Simulation summary

1. Si substituting for Hf in amorphous HfO2 sandwiched between Pt(111) electrodes, in amorphous HfO2, 3.2 Å from the outermost electrode layer at interface 1, site with 6 O nearest neighbours, areal density 9.9×10¹³ cm⁻²: HSE06 hybrid DFT (remark: one site in one model; another form of the defect shifts it differently; run without spin; only its sign was checked against measurements) shift of the electron barrier (positive if the effective work function rises) 0.52 eV
2. Al site occupied by Si in a stack of amorphous Al2O3 between two TiN(001) contacts with an extra 5.2 O per nm², 2.2 Å from the outermost electrode layer at interface 1, site with 1 N + 5 O nearest neighbours, areal density 8.6×10¹³ cm⁻²: LAK (remark: one site in one model; only its sign was checked against measurements) shift of the electron barrier (positive if the effective work function rises) -0.16 eV
3. an O vacancy in a stack of monoclinic HfO2(010) between TiN(001) electrodes with 3.7 more O per nm², 2.0 Å from the electrode's outer plane at interface 1, at a site bonded to 2 Hf + 1 Ti, 9.4×10¹³ per cm²: r2SCAN meta-GGA (remark: one site in one model; only metastable here; includes a wider rearrangement of the stack; only its sign was checked against measurements) shift of the electron barrier (positive if the effective work function rises) -0.33 eV
4. La_Zr substitutional defect in the TiN(001)/m-ZrO2(010)/TiN(001) heterostructure with 5.5 O/nm² in excess, interface 1, 2.8 Å from the electrode's outermost plane, site with 7 O neighbours, 9.2×10¹³ per cm²: GGA-PBEsol (remark: one site in one model; includes a wider rearrangement of the stack; another form of the defect shifts it differently; only its sign was checked against measurements) shift of the electron barrier (positive if the effective work function rises) 0.23 eV
5. F on O's site in a stack of orthorhombic Hf0.5Zr0.5O2 between TiN(111) electrodes with 5.6 more O per nm², 1.3 Å from the electrode's outer plane at interface 2, at a site bonded to 3 Ti + 1 Zr, 6.3×10¹³ per cm²: r2SCAN meta-GGA (remark: one site in one model; the oxide holds a little charge at the Fermi level; only its sign was checked against measurements) shift of the electron barrier (positive if the effective work function rises) -0.06 eV
6. O replacing C in the Ti3AlC(001)/m-HfO2(001)/Ti3AlC(001) MIM stack, 6-fold Ti-coordinated site in the electrode, 2.1 Å from interface 1, 7.5×10¹³ cm⁻²: r2SCAN meta-GGA (remark: one site in one model; only its sign was checked against measurements) shift of the electron barrier (positive if the effective work function rises) 0.03 eV
7. O interstitial in a stack of monoclinic HfO2(010) between two W(110) electrodes, electrode side of interface 1, 2.5 Å from the interface, 9.4×10¹³ /cm²: HSE06 hybrid DFT (remark: one site in one model; only its sign was checked against measurements) shift of the electron barrier (positive if the effective work function rises) 0.03 eV
8. interstitial H in a stack of monoclinic HfO2(010) between Mo(110) electrodes with 5.6 more O per nm², electrode side of interface 1, 3.3 Å from the interface, 9.4×10¹³ /cm²: r2SCAN meta-GGA (remark: one site in one model; only its sign was checked against measurements) shift of the electron barrier (positive if the effective work function rises) -0.01 eV